Crystal; Space group; Theory; Remark; E_f [eV atom⁻¹]
MgLu3O; Pm-3m; LAK; -; -1.20
AuAg2Sn2Sb; R-3m; rMS-RPBEl; -; 0.16
PtAlSn; F-43m; LDA; -; -0.70
La3LuAu4O4; I4mm; PBEsol; -; -2.19
K5H4Cl; Immm; LDA; doubtful: it includes the strain energy of another functional's geometry; -0.65
ordered Hf0.5Zr0.5SeTe; Pm; LDA; -; -1.10
strontium zincate; Cmcm; rev-vdW-DF2; doubtful: it includes the strain energy of another functional's geometry; -2.29
SrPbSe2; P4/mmm; PET-OMat-S (machine-learned potential); -; -1.32
SbAsSSe2; C2/m; r2SCAN+rVV10+SOC; -; -0.19
ordered ZrCuAgIn0.5Al0.5; P-4m2; PBEsol; -; -0.23
GaB2NAs2; P3m1; PBEsol+D4+SOC; -; -0.24
TiNiGa; I4mm; MACE-MPA-0 (machine-learned potential); -; -0.43
MnCoNiMg; F-43m; r2SCAN; -; -0.05
RbRhSe2; R3m; vdW-DF2; -; -0.79
HfSeH2; R3m; r2SCAN; -; -0.88
SrPbBr2Cl2; P-4m2; r2SCAN+rVV10; -; -2.04
Ti3TaO7; C222_1; PBEsol; -; -2.77
V6Nb; R-3; MACE-MPA-0 (machine-learned potential); -; 0.03
WCrSi2C4; P3m1; OFR2; doubtful: it includes the strain energy of another functional's geometry; 0.16
Ti2MoB2; P4/mbm; PET-MAD-S 1.6 (machine-learned potential); -; -0.78
yttrium hypocarbide electride; R-3m; HSE06; doubtful: it includes the strain energy of another functional's geometry; -0.42
Ca2PtAuP2; P-6m2; optPBE-vdW; -; -1.03
ordered HfCl2I1.5Br0.5; P1; LDA; doubtful: it includes the strain energy of another functional's geometry; -1.71
TiMo2NbC2; Pm; HSE06; -; -0.48
RuIr2CuAl4; P4mm; PBEsol; -; -0.72
V2SiMoC4; P3m1; PET-OMat-S (machine-learned potential); -; 0.16
La2PTe; P4/mmm; WC; -; -1.55
TaNi3Al2; P4/mmm; LDA; -; -0.55
Pt3SSe5; P3m1; optPBE-vdW; -; -0.38
Zr2Cu3In2; R-3m; LDA; doubtful: it includes the strain energy of another functional's geometry; -0.05
ordered Mg0.25Hg0.75S0.5Se0.5; R3m; r2SCAN; -; -0.56
TlPS3; Immm; r2SCAN+SOC; -; -0.41